r2SCAN predicts that Al and Nb on each other's sites in D022 NbAl3 [I4/mmm] (charge: 0) has a defect formation energy E_form of a closely spaced antisite pair of 4.22 eV.
r2SCAN predicts that Al and Zr on each other's sites in Al4 Zr5 [P6_3/mcm, No. 193] (charge: 0) has a defect formation energy E_form of a closely spaced antisite pair of 1.40 eV.
r2SCAN+rVV10 predicts that Ba and Sb on each other's sites in B1 Ba3 O3 Sb1 [P6_3/mmc, No. 194] (charge: 0) has a defect formation energy E_form of a closely spaced antisite pair of 9.39 eV.
r2SCAN predicts that Cu and In on each other's sites in Ba1 Cu1 F7 In1 [C2/c, No. 15] (charge: 0) has a defect formation energy E_form of a closely spaced antisite pair of 0.38 eV.